Simulation summary

## hexagonal DyCd2(10-11) surface (P6/mmm)
DFT (r2SCAN) results
surface energy per unit area: 0.96 J/m²

## rhombohedral NiGe(BO3)2 (R-3)
r2SCAN+U results
mass per unit volume: 4.82 g cm⁻³
energy relative to the most stable decomposition products: -12 meV per atom

## rhombohedral NaYSe2 (R-3m)
DFT (r2SCAN) results
magnetization M: 0.00 μB/atom

## monoclinic Ag5Al6 (C2/m)
DFT (r2SCAN) results
shear modulus μ: 28 GPa
Young's modulus E: 77 GPa